Calculated properties

compound	space group	case	method	remark	binding energy (isolated defects minus complex) for Sr_Hf⁺¹ + Zr_Hf⁰ ⇌ (Sr_Hf–Zr_Hf)⁺¹ [eV]
HfO2 (hafnium(IV) oxide)	Pca2_1	Zr–Sr defect pair (ZrHf–SrHf)	HSE06 hybrid DFT	the host may rearrange around Sr_Hf–Zr_Hf(+1); the host may rearrange around Sr_Hf(+1)	0.01